Relaxed structures from a DFT study of these cases:
- Cu on Ga's site with added H near the interface of amorphous HfO2 on amorphous InGaZnO4
- Cu on Ga's site near the interface of amorphous HfO2 on amorphous InGaZnO4

They can include metastable forms and reference structures, such as a clean host or a free molecule. Learned potentials proposed many of the starting structures, and made any amorphous part.

A periodic cell (CuGa19Hf40In20O160Zn20), relaxed in r2SCAN:
260
Lattice="11 0 0 0 11 0 0 0 26.3517" pbc="T T T"
O 7.851 1.058 0.076
O 6.029 8.401 0.116
In 1.707 9.322 0.234
O 4.367 5.705 0.428
O 5.17 0.085 0.471
Ga 0.847 4.335 0.721
O 3.418 8.269 0.663
In 9.519 2.151 0.903
O 10.361 5.596 0.885
Zn 5.223 2.021 1.002
O 0.195 7.96 1.128
O 7.606 9.777 1.544
Zn 6.958 7.492 1.589
O 7.159 5.419 1.696
In 4.83 9.561 1.823
In 1.866 1.039 1.914
In 9.676 9.556 1.865
O 0.727 10.292 1.857
O 0.728 2.834 1.988
O 1.829 5.359 1.991
Zn 7.247 0.587 2.1
O 3.642 2.15 2.207
Ga 8.978 5.501 2.229
In 3.622 6.601 2.184
O 8.761 7.445 2.314
O 6.59 2.406 2.388
Ga 0.638 6.765 2.48
O 9.203 3.655 2.649
O 9.236 0.85 2.666
O 5.338 7.736 2.787
O 3.186 10.44 2.835
Zn 2.944 3.781 2.892
Zn 6.183 4.203 2.917
O 1.977 7.817 3.139
O 5.823 10.837 3.436
O 4.501 4.889 3.482
O 10.445 5.919 3.643
Ga 1.607 9.607 3.585
Zn 4.213 0.933 3.723
In 0.082 3.831 3.8
Zn 8.131 2.437 3.866
O 10.302 9.272 3.931
O 1.202 0.588 4.117
O 7.653 5.946 4.544
In 9.094 7.583 4.52
In 10.16 0.346 4.612
O 1.982 3.972 4.579
In 5.77 7.131 4.744
Ga 6.784 10.338 4.895
O 3.661 6.811 4.988
O 7.252 8.61 5.014
O 6.758 3.246 5.063
O 8.125 0.639 5.243
O 10.163 2.593 5.181
O 3.729 1.691 5.42
O 2.033 9.407 5.459
In 3.624 4.79 5.562
Ga 7.251 4.786 5.925
In 1.994 0.583 6.111
Zn 5.411 2.136 6.093
Ga 2.978 7.994 6.165
O 5.634 5.598 6.349
O 5.957 0.031 6.421
O 9.899 7.487 6.472
O 10.9 10.723 6.527
O 4.717 8.464 6.788
Zn 0.362 8.787 6.763
Ga 10.627 2.973 6.928
Ga 7.721 0.938 7.093
O 0.102 4.697 7.31
O 8.328 4.883 7.429
O 1.788 7.386 7.412
Ga 9.815 6.021 7.528
O 0.975 1.863 7.625
O 3.26 4.439 7.572
Ga 4.826 10.122 7.567
O 6.475 2.232 7.713
O 3.098 10.725 7.742
O 9.189 2.107 7.775
Zn 5.522 6.96 7.754
Zn 1.719 5.561 8.097
O 8.405 10.531 8.065
In 10.343 0.324 8.52
O 7.096 7.295 8.82
O 0.621 9.498 8.811
In 7.847 3.406 8.958
Zn 2.003 2.185 9.168
O 5.608 10.486 9.195
Ga 4.151 4.458 9.262
O 4.537 6.337 9.279
O 10.381 6.533 9.263
Ga 2.379 9.946 9.296
Zn 5.515 1.48 9.427
In 7.678 9.15 9.362
O 3.898 2.6 9.531
O 3.732 8.829 9.882
O 6.072 4.33 9.972
Ga 0.035 8.18 9.99
O 2.391 5.374 10.075
O 2.138 0.401 10.348
O 7.188 1.941 10.316
O 9.9 0.788 10.498
O 9.141 3.924 10.532
Ga 3.221 7.113 10.516
In 6.367 6.334 10.553
O 9.455 8.812 10.571
Ga 9.694 5.657 10.764
O 1.358 2.711 10.943
Cu 4.791 10.079 10.904
O 1.516 7.911 11.051
O 7 9.484 11.28
In 8.008 0.415 11.451
Zn 0.538 0.574 11.543
O 5.184 0.793 11.474
In 3.37 1.815 11.588
Ga 1.713 4.381 11.608
O 8.205 6.378 11.566
Zn 6.596 3.147 11.777
O 0.062 5.247 11.897
O 4.651 6.785 11.862
O 3.569 3.956 12.008
In 9.723 3.112 12.417
In 8.679 8.485 12.547
O 4.217 9.54 12.553
O 0.375 9.979 12.644
O 7.859 2.076 12.935
Ga 4.46 5.248 12.883
Ga 1.111 8.345 12.952
O 6.18 4.512 13.09
O 10.847 1.606 13.224
Zn 5.53 8.358 13.247
O 10.456 7.478 13.337
O 8.415 10.529 13.303
O 2.755 1.036 13.389
O 2.085 6.729 13.442
O 1.344 3.966 13.548
Zn 7.771 5.789 13.626
O 7.184 7.624 13.676
O 9.433 4.586 13.921
Zn 10.33 10.764 14.037
Hf 0.276 5.708 14.073
Zn 3.331 10.31 14.133
Hf 1.5 2.176 14.434
O 4.277 5.522 14.701
O 1.914 8.885 14.738
Hf 7.579 0.95 14.759
O 5.759 2.282 15.116
O 4.725 8.291 15.112
Hf 3.031 7.15 15.265
Hf 5.696 4.249 15.391
O 0.778 0.36 15.563
O 7.374 5.222 15.574
O 9.096 10.928 15.65
O 8.593 2.408 15.748
O 6.171 10.859 15.746
O 2.976 2.661 15.83
O 1.681 5.66 15.825
O 10.236 6.055 15.846
O 0.232 2.88 15.9
O 3.496 10.696 16.054
Hf 9.199 4.339 16.157
Hf 4.565 1.3 16.513
Hf 10.178 1.256 16.696
Hf 5.78 9.07 16.689
Hf 1.325 9.742 16.71
O 7.494 8.163 16.887
O 2.406 7.878 17.123
O 10.805 8.301 17.108
O 5.433 4.323 17.329
Hf 1.8 3.41 17.422
Hf 0.594 6.439 17.41
O 10.87 4.369 17.635
O 5.035 7.41 17.785
O 8.294 4.701 17.914
O 10.511 10.632 17.924
O 5.849 1.491 18.053
Hf 6.716 6.156 18.147
Hf 9.033 8.845 18.1
O 3.472 2.343 18.275
O 2.296 10.29 18.322
O 9.322 2.038 18.358
O 1.025 1.936 18.473
O 2.103 5.197 18.534
O 5.134 9.904 18.521
O 7.972 10.471 18.626
Hf 3.537 8.528 18.99
Hf 5.222 3.252 19.151
O 8.091 7.258 19.154
Hf 9.798 3.865 19.299
O 10.574 6.152 19.293
Hf 9.613 0.486 19.687
Hf 2.538 0.878 19.651
O 5.804 5.36 19.686
O 1.648 7.814 19.675
Hf 6.286 0.255 19.756
O 9.955 8.889 19.985
O 6.836 2.56 20.174
O 4.543 1.288 20.367
Hf 1.369 5.803 20.352
O 8.587 4.859 20.51
O 0.48 0.218 20.607
O 4.251 7.622 20.631
O 2.968 9.96 20.603
O 0.432 4.046 20.673
O 9.645 2.289 20.807
O 4.162 3.852 20.782
Hf 9.242 6.776 20.861
O 8.067 0.221 20.984
Hf 0.771 9.154 21.025
O 2.251 2.029 21.354
O 5.957 9.926 21.446
Hf 4.658 5.742 21.58
Hf 7.567 3.566 21.749
O 0.142 7.038 21.741
Hf 0.365 2.277 21.878
O 7.878 7.843 21.866
O 2.533 5.954 21.97
Hf 4.151 9.241 22.241
Hf 4.116 2.35 22.306
O 6.491 5.212 22.274
Hf 7.863 9.793 22.416
O 2.051 8.705 22.591
O 10.042 9.572 22.565
O 4.005 0.24 22.834
O 6.154 2.447 22.876
O 8.928 5.615 22.857
O 5.057 7.394 23.078
O 4.125 4.299 23.202
O 8.705 2.889 23.295
O 0.581 0.832 23.448
Hf 1.508 6.971 23.437
O 0.399 3.423 23.523
Hf 7.238 6.717 23.551
O 8.488 0.113 24.039
O 7.223 8.76 24.129
O 3.238 2.133 24.289
Hf 9.66 4.436 24.365
Hf 10.378 10.425 24.373
O 3.94 9.276 24.501
O 6.097 0.315 24.567
Hf 7.287 2.006 24.587
O 0.078 6.034 24.597
O 2.93 6.347 24.697
Hf 4.101 0.251 24.862
O 5.875 5.846 24.875
O 0.59 8.64 24.884
Hf 1.178 2.068 25.001
Hf 3.969 4.348 25.166
O 8.477 6.353 25.258
Hf 4.564 7.425 25.296
O 8.202 3.619 25.63
O 5.536 3.066 25.735
Hf 7.245 10.03 25.797
O 10.777 0.803 25.925
O 10.716 3.336 25.927
Hf 10.138 7.281 25.868
O 9.28 9.254 25.917
O 2.234 3.691 26.013
O 2.363 0.392 26.115
Zn 6.8 4.828 26.25

A periodic cell (CuGa19Hf40In20O160Zn20), relaxed in r2SCAN:
260
Lattice="11 0 0 0 11 0 0 0 26.3517" pbc="T T T"
O 7.879 1.061 0.066
O 6.058 8.403 0.103
In 1.721 9.325 0.247
O 4.386 5.71 0.423
O 5.192 0.084 0.472
Ga 0.864 4.345 0.713
O 3.441 8.276 0.662
In 9.539 2.154 0.905
O 10.374 5.6 0.879
Zn 5.242 2.023 0.988
O 0.207 7.965 1.132
O 7.63 9.792 1.539
Zn 6.975 7.483 1.573
O 7.178 5.418 1.68
In 4.856 9.569 1.831
In 1.883 1.051 1.917
In 9.695 9.549 1.874
O 0.742 10.301 1.866
O 0.746 2.846 1.982
O 1.844 5.377 1.982
Zn 7.262 0.587 2.12
O 3.66 2.17 2.194
Ga 8.994 5.512 2.229
In 3.639 6.61 2.178
O 8.771 7.453 2.313
O 6.603 2.407 2.374
Ga 0.66 6.782 2.491
O 9.22 3.666 2.637
O 9.241 0.88 2.691
O 5.361 7.74 2.77
O 3.212 10.466 2.819
Zn 2.961 3.794 2.894
Zn 6.19 4.201 2.896
O 1.998 7.839 3.141
O 4.519 4.911 3.474
O 5.848 10.838 3.468
O 10.462 5.933 3.642
Ga 1.649 9.634 3.595
Zn 4.25 0.958 3.707
In 0.095 3.841 3.792
Zn 8.162 2.442 3.865
O 10.308 9.284 3.941
O 1.218 0.62 4.113
O 7.669 5.941 4.518
In 9.104 7.593 4.526
In 10.178 0.359 4.623
O 1.992 4.007 4.574
In 5.792 7.123 4.723
Ga 6.787 10.339 4.949
O 3.694 6.849 4.991
O 7.256 8.606 5.021
O 6.78 3.222 5.051
O 10.158 2.639 5.19
O 8.146 0.621 5.291
O 3.756 1.74 5.391
O 2.133 9.474 5.447
In 3.631 4.823 5.56
Ga 7.266 4.771 5.89
In 2.049 0.62 6.107
Zn 5.428 2.129 6.106
Ga 3.023 8.039 6.176
O 5.645 5.569 6.32
O 5.972 0.013 6.493
O 9.878 7.524 6.485
O 10.968 10.723 6.509
O 4.747 8.471 6.841
Zn 0.369 8.792 6.788
Ga 10.597 3.059 6.939
Ga 7.718 0.943 7.139
O 1.764 7.427 7.347
O 0.044 4.771 7.422
O 8.337 4.863 7.39
O 0.975 1.933 7.587
O 3.246 4.524 7.573
Ga 9.73 6.105 7.595
O 6.451 2.247 7.74
Zn 5.605 6.937 7.724
Ga 4.853 10.094 7.688
O 9.178 2.144 7.774
O 3.161 10.82 7.784
Zn 1.7 5.631 8.085
O 8.457 10.571 8.129
In 10.404 0.388 8.45
O 7.267 7.206 8.672
O 0.583 9.547 8.849
In 7.824 3.463 8.951
Zn 1.962 2.305 9.156
Ga 4.165 4.547 9.254
O 4.582 6.394 9.27
O 10.29 6.684 9.324
In 7.63 9.111 9.293
Ga 2.365 10.017 9.304
O 5.806 10.454 9.256
Zn 5.476 1.525 9.448
O 3.872 2.715 9.538
O 3.632 8.847 9.782
O 6.115 4.422 10.047
O 2.395 5.468 10.079
Ga 10.931 8.333 10.089
O 2.078 0.499 10.308
O 7.194 1.951 10.292
O 10.091 0.932 10.417
O 9.125 3.956 10.541
Ga 3.196 7.202 10.487
In 6.354 6.532 10.558
O 9.302 9.007 10.639
Ga 9.66 5.694 10.768
O 1.302 2.839 10.929
O 1.421 7.946 11.111
O 6.503 8.653 11.082
Cu 5.212 10.069 11.063
O 5.013 0.858 11.321
In 8.322 0.637 11.372
Zn 0.604 0.532 11.589
In 3.271 1.888 11.578
Ga 1.704 4.493 11.608
O 8.21 6.399 11.626
Zn 6.704 3.279 11.737
O 0.021 5.276 11.922
O 4.539 6.797 11.909
O 3.468 3.974 12.123
In 9.908 3.221 12.416
In 8.622 8.422 12.588
O 0.199 9.904 12.582
O 4.52 9.658 12.689
O 7.936 2.162 12.891
Ga 4.45 5.258 12.893
Ga 1.051 8.312 12.981
O 8.044 10.481 13.024
O 6.167 4.525 13.142
O 10.769 1.528 13.19
O 2.615 0.984 13.328
Zn 5.565 8.23 13.318
O 10.402 7.471 13.423
O 2.021 6.666 13.459
O 1.151 3.885 13.584
Zn 7.781 5.757 13.695
O 7.233 7.587 13.843
O 9.4 4.572 13.978
Zn 10.254 10.705 13.984
Hf 0.232 5.699 14.145
Zn 3.385 10.325 14.108
Hf 1.415 2.103 14.472
Hf 7.415 0.963 14.616
O 4.263 5.511 14.731
O 1.93 8.887 14.663
O 5.648 2.249 15.05
Hf 3.012 7.131 15.249
O 4.71 8.259 15.169
Hf 5.681 4.226 15.387
O 8.95 10.865 15.402
O 0.657 0.303 15.514
O 8.417 2.343 15.723
O 7.353 5.192 15.671
O 6.089 10.838 15.723
O 2.869 2.604 15.842
O 1.652 5.652 15.831
O 0.075 2.779 15.932
O 10.194 6.001 15.919
O 3.37 10.724 16.031
Hf 9.194 4.248 16.194
Hf 4.529 1.263 16.517
Hf 9.989 1.144 16.581
Hf 5.825 9.019 16.699
Hf 1.337 9.741 16.691
O 7.521 8.078 16.897
O 2.416 7.874 17.099
O 10.82 8.268 17.103
O 5.386 4.251 17.32
Hf 0.6 6.413 17.437
Hf 1.77 3.352 17.478
O 10.893 4.334 17.649
O 5.072 7.38 17.81
O 10.49 10.602 17.831
O 5.855 1.458 18.032
O 8.31 4.611 17.957
Hf 6.755 6.098 18.119
Hf 9.049 8.766 18.115
O 9.336 1.989 18.302
O 3.475 2.275 18.259
O 2.268 10.278 18.326
O 2.12 5.146 18.547
O 5.127 9.891 18.485
O 7.984 10.418 18.562
O 1.032 1.984 18.664
Hf 3.558 8.496 18.982
Hf 5.225 3.208 19.143
O 8.118 7.185 19.165
Hf 9.836 3.79 19.305
O 10.593 6.122 19.308
Hf 9.67 0.431 19.645
Hf 6.315 0.236 19.73
Hf 2.562 0.845 19.677
O 5.842 5.295 19.669
O 1.67 7.773 19.657
O 9.98 8.902 19.967
O 6.851 2.503 20.156
O 4.564 1.265 20.363
Hf 1.393 5.768 20.365
O 8.638 4.79 20.536
O 0.515 0.159 20.605
O 4.278 7.585 20.616
O 3.005 9.917 20.591
O 0.436 4.037 20.723
O 9.695 2.212 20.765
O 4.172 3.826 20.779
O 8.108 0.172 20.924
Hf 9.262 6.709 20.891
Hf 0.8 9.114 21.019
O 2.274 1.992 21.383
O 5.983 9.916 21.426
Hf 4.683 5.719 21.57
Hf 7.545 3.537 21.728
O 0.17 7.025 21.738
O 7.9 7.83 21.845
Hf 0.385 2.244 21.876
O 2.56 5.94 21.975
Hf 4.185 9.224 22.237
Hf 4.131 2.331 22.314
O 6.52 5.202 22.267
Hf 7.9 9.778 22.392
O 2.081 8.689 22.588
O 10.064 9.55 22.567
O 4.031 0.221 22.833
O 6.167 2.42 22.871
O 8.965 5.651 22.858
O 5.085 7.385 23.068
O 4.153 4.285 23.2
O 8.723 2.894 23.251
Hf 1.535 6.964 23.443
O 0.605 0.815 23.452
O 0.413 3.401 23.521
Hf 7.256 6.724 23.549
O 8.512 0.118 24.017
O 7.251 8.765 24.112
O 3.261 2.118 24.291
Hf 9.69 4.425 24.341
Hf 10.397 10.414 24.371
O 3.966 9.263 24.496
O 6.117 0.312 24.571
Hf 7.319 1.994 24.574
O 0.101 6.023 24.597
O 2.956 6.338 24.693
Hf 4.122 0.237 24.863
O 5.895 5.843 24.869
O 0.615 8.631 24.887
Hf 1.198 2.06 25.005
Hf 3.994 4.346 25.166
O 8.489 6.36 25.257
Hf 4.586 7.421 25.3
O 8.228 3.616 25.594
O 5.563 3.07 25.726
Hf 7.27 10.031 25.793
O 10.794 0.8 25.925
O 10.734 3.337 25.923
Hf 10.157 7.273 25.866
O 9.299 9.252 25.91
O 2.252 3.692 26.006
O 2.382 0.387 26.115
Zn 6.835 4.824 26.233

A periodic cell (CuGa19Hf40In20O160Zn20), relaxed in r2SCAN:
260
Lattice="11 0 0 0 11 0 0 0 26.3517" pbc="T T T"
O 7.925 1.048 0.05
O 6.09 8.38 0.1
In 1.756 9.297 0.239
O 4.403 5.697 0.432
O 5.222 0.069 0.468
Ga 0.887 4.318 0.72
O 3.472 8.25 0.672
In 9.599 2.115 0.914
O 10.393 5.571 0.861
Zn 5.267 2.015 0.999
O 0.241 7.938 1.121
O 7.663 9.771 1.52
Zn 7.004 7.471 1.593
O 7.214 5.399 1.691
In 4.883 9.545 1.824
O 0.774 10.279 1.848
In 1.917 1.024 1.902
In 9.726 9.533 1.862
O 0.763 2.817 1.984
O 1.866 5.343 1.995
Zn 7.296 0.582 2.068
O 3.681 2.145 2.187
Ga 9.032 5.492 2.224
In 3.681 6.57 2.224
O 8.811 7.437 2.303
O 6.646 2.399 2.373
Ga 0.695 6.762 2.485
O 9.291 0.832 2.653
O 9.258 3.644 2.66
O 5.397 7.728 2.794
O 3.239 10.431 2.821
Zn 2.99 3.754 2.931
Zn 6.242 4.197 2.939
O 2.029 7.816 3.14
O 5.88 10.841 3.407
O 4.543 4.854 3.478
O 10.489 5.916 3.633
Ga 1.661 9.608 3.589
Zn 4.268 0.926 3.699
In 0.138 3.833 3.808
Zn 8.171 2.435 3.855
O 10.367 9.273 3.92
O 1.271 0.599 4.096
In 9.15 7.592 4.523
In 10.229 0.364 4.587
O 2.029 4.003 4.611
O 7.686 5.988 4.564
In 5.824 7.19 4.787
Ga 6.851 10.379 4.874
O 6.813 3.298 5.027
O 3.722 6.784 4.953
O 7.329 8.657 4.987
O 8.194 0.686 5.228
O 10.277 2.604 5.225
O 3.78 1.753 5.362
O 2.13 9.428 5.449
In 3.695 4.777 5.598
Ga 7.292 4.822 5.94
Zn 5.48 2.152 6.024
In 2.077 0.616 6.095
Ga 3.029 7.975 6.124
O 5.993 0.085 6.364
O 5.662 5.607 6.372
O 9.948 7.502 6.469
O 0 10.7 6.459
O 4.785 8.474 6.701
Zn 0.445 8.757 6.775
Ga 10.71 3.013 6.98
Ga 7.774 0.977 7.087
O 1.8 7.289 7.278
O 8.361 4.928 7.446
O 0.121 4.73 7.459
Ga 4.873 10.121 7.534
O 3.348 4.342 7.639
Ga 9.84 6.085 7.587
O 1.077 1.883 7.652
O 6.52 2.305 7.667
O 3.18 10.826 7.745
O 9.232 2.152 7.769
Zn 5.513 6.989 7.788
Zn 1.815 5.527 8.109
O 8.459 10.591 8.087
In 10.441 0.324 8.374
O 7.119 7.382 8.78
O 0.679 9.551 8.832
In 7.868 3.45 8.963
O 5.737 10.519 9.087
Zn 2.128 2.121 9.248
Zn 5.579 1.415 9.266
Ga 4.275 4.422 9.315
O 4.597 6.264 9.315
O 10.289 6.712 9.325
Ga 2.498 9.971 9.319
In 7.476 9.301 9.373
O 3.597 8.601 9.512
O 4.073 2.564 9.741
O 6.181 4.402 10.11
O 2.41 5.364 10.125
Ga 10.924 8.387 10.069
O 10.334 0.909 10.315
O 7.173 1.87 10.277
O 2.439 0.403 10.441
O 9.16 3.945 10.54
Ga 3.147 7.132 10.465
In 6.333 6.57 10.589
O 9.284 9.073 10.596
Ga 9.664 5.703 10.75
O 1.453 2.699 10.977
O 1.403 7.941 11.102
In 8.62 0.834 11.326
O 6.542 8.761 11.271
Zn 0.825 0.649 11.596
Ga 1.704 4.375 11.632
O 8.197 6.406 11.609
Zn 6.7 3.278 11.735
In 3.591 1.783 11.788
O 0.027 5.261 11.915
O 4.527 6.763 11.937
Cu 5.881 10.313 12.115
O 3.466 3.908 12.243
In 9.894 3.356 12.527
In 8.524 8.432 12.494
O 0.209 9.962 12.511
O 5.466 1.022 12.648
O 4.269 9.62 12.632
O 7.667 10.586 12.666
O 8.021 2.285 12.833
Ga 4.443 5.225 12.945
Ga 1.006 8.349 12.951
O 10.695 1.539 13.056
O 6.168 4.526 13.216
Zn 5.34 8.116 13.32
O 2.479 1.016 13.36
O 10.34 7.522 13.388
O 1.976 6.712 13.473
O 1.024 3.898 13.637
Zn 7.696 5.866 13.768
O 7.131 7.685 13.822
Zn 10.239 10.739 13.9
O 9.296 4.718 14.003
Zn 3.283 10.342 14.139
Hf 0.186 5.773 14.162
Hf 7.037 1.125 14.396
Hf 1.239 2.095 14.526
O 1.828 8.915 14.684
O 4.241 5.556 14.773
O 8.688 0.001 15.016
O 5.348 2.324 15.087
O 4.648 8.302 15.195
Hf 2.947 7.181 15.267
Hf 5.653 4.273 15.444
O 0.435 0.315 15.47
O 7.994 2.444 15.679
O 10.603 2.721 15.707
O 5.933 10.892 15.691
O 7.272 5.338 15.787
O 1.612 5.712 15.824
O 2.605 2.598 15.946
O 10.153 6.011 15.954
O 3.185 10.784 16.044
Hf 9.115 4.247 16.161
Hf 9.629 1.116 16.429
Hf 4.437 1.248 16.573
Hf 5.807 9.045 16.696
Hf 1.244 9.805 16.698
O 7.5 8.092 16.887
O 2.366 7.919 17.118
O 10.779 8.274 17.113
O 5.303 4.273 17.356
Hf 0.573 6.427 17.442
O 10.94 4.267 17.572
Hf 1.829 3.391 17.657
O 10.377 10.638 17.7
O 5.069 7.416 17.813
O 5.838 1.479 18.035
O 8.321 4.606 17.966
Hf 6.758 6.112 18.079
Hf 9.018 8.767 18.111
O 9.276 1.994 18.229
O 3.472 2.256 18.321
O 5.051 9.946 18.437
O 2.161 10.31 18.359
O 7.931 10.438 18.484
O 2.147 5.212 18.582
O 1.006 2.052 18.816
Hf 3.519 8.514 18.978
Hf 5.251 3.22 19.169
O 8.122 7.182 19.161
Hf 9.857 3.757 19.251
O 10.579 6.091 19.281
Hf 9.688 0.432 19.582
Hf 6.317 0.256 19.721
Hf 2.556 0.833 19.735
O 5.859 5.299 19.658
O 1.637 7.792 19.675
O 9.976 9.015 19.92
O 6.861 2.488 20.174
O 4.575 1.263 20.395
Hf 1.38 5.8 20.396
O 8.652 4.745 20.505
O 0.514 0.173 20.617
O 4.263 7.587 20.601
O 3.02 9.922 20.591
O 9.7 2.204 20.709
O 0.429 4.06 20.734
O 4.175 3.827 20.783
O 8.133 0.147 20.872
Hf 9.246 6.637 20.885
Hf 0.764 9.133 21.037
O 2.283 1.993 21.428
O 6.002 9.904 21.408
Hf 4.693 5.723 21.558
Hf 7.577 3.53 21.737
O 0.142 7.023 21.729
O 7.934 7.807 21.839
Hf 0.377 2.248 21.856
O 2.564 5.944 21.986
Hf 4.198 9.213 22.235
Hf 4.152 2.329 22.326
O 6.528 5.195 22.251
Hf 7.922 9.762 22.36
O 2.087 8.688 22.578
O 10.097 9.531 22.551
O 4.054 0.206 22.837
O 8.953 5.59 22.837
O 6.193 2.422 22.882
O 5.101 7.371 23.053
O 8.772 2.849 23.232
O 4.167 4.283 23.204
O 0.61 0.808 23.436
O 0.434 3.39 23.517
Hf 7.26 6.709 23.547
Hf 1.548 6.969 23.456
O 8.536 0.096 23.989
O 7.263 8.756 24.086
O 3.29 2.105 24.3
Hf 9.71 4.404 24.335
Hf 10.419 10.401 24.362
O 3.985 9.245 24.498
O 6.146 0.301 24.569
Hf 7.356 1.974 24.564
O 0.105 6.011 24.576
O 2.963 6.34 24.701
Hf 4.15 0.221 24.867
O 5.906 5.831 24.872
O 0.639 8.612 24.88
Hf 1.22 2.045 24.986
Hf 4.013 4.332 25.171
O 8.506 6.362 25.234
Hf 4.6 7.405 25.318
O 8.227 3.622 25.554
O 5.579 3.063 25.74
Hf 7.295 10.006 25.778
O 10.829 0.772 25.912
O 10.748 3.31 25.921
Hf 10.175 7.256 25.86
O 9.323 9.233 25.89
O 2.264 3.68 25.996
O 2.41 0.363 26.107
Zn 6.837 4.802 26.248
